First-principles data

LDA run on MgCd2S2Se [I-4m2, no. 119] finished: mean atomic volume = 24.2 Å^3/atom
HSE06 run on Y6InAgZn4 intermetallic [I4/mmm, no. 139] finished: density of electronic states g(E) within roughly 0.4 eV on either side of the Fermi level = 0.597 states/eV per atom
HSE06 run on ZrPtGa intermetallic [P63/mmc, no. 194] finished: density of electronic states g(E) within roughly 0.2 eV on either side of the Fermi level = 0.450 states/eV per atom, shear modulus (VRH average) = 63.81 GPa, aggregate Young's modulus Y (VRH) = 168.8 GPa, C11 = 314.2 GPa, C12 = 129.8 GPa, C13 = 115.2 GPa
SevenNet-l3i5 (machine-learned potential) run on Lu2NiZn intermetallic [Amm2, no. 38] finished: ΔE_f = -0.40 eV atom⁻¹
HSE06 run on TaCo2Al2 intermetallic [Fmmm, no. 69] finished: calculated bandgap energy = 0.00 eV
r²SCAN run on rubidium hexachlorotitanate [P-3m1, no. 164] finished: density ρ = 2.900 g cm⁻³, average nearest-neighbour interatomic distance = 2.605 Å, cell parameter a = 6.979 Å, c = 5.858 Å, Rb-site bond length averaged over the 12 nearest neighbours = 3.548 Å; vs experimental value: Rb2TiCl6 (Fm-3m): density 2.92 g/cm³ (298 K)
HSE06 run on nickel platinum silver oxide (NiPtAg2O4) [P2/m, no. 10] (remark: without LO-TO splitting) finished: highest phonon wavenumber at q = 0 (without LO–TO splitting) = 733 cm^-1
r²SCAN run on ZrRhNiCu intermetallic [Pmmm, no. 47] finished: ΔE_f = -0.51 eV atom⁻¹
GGA-PBEsol run on niobium chromium silicide (NbCr2Si) [Ama2, no. 40] finished: mean atomic volume = 12.9 Å^3/atom
r²SCAN run on lithium scandium bismuth telluride (Li2ScBiTe4) [P2/m, no. 10] finished: mean atomic volume = 28.2 Å^3/atom
r2SCAN+rVV10 run on ZrWS2Te2 [P3m1, no. 156] finished: ΔE_f = -0.81 eV atom⁻¹
v2-sregTM run on TaWS3Se [P3m1, no. 156] finished: density of electronic states g(E) within roughly 0.2 eV on either side of the Fermi level = 0.422 states/eV per atom